DFT-PBEsol run on Cd1 Sb2 Si1 [I-42d, No. 122] finished: C44 = 32.62 GPa, maximum phonon frequency at Γ (simulation cell) = 332.2 cm⁻¹, ν (Hill average) = 0.296, longitudinal sound speed in the polycrystalline material = 3.963 km s⁻¹, polycrystalline shear wave velocity = 2.132 km s⁻¹, Debye characteristic temperature from elastic data = 228.4 K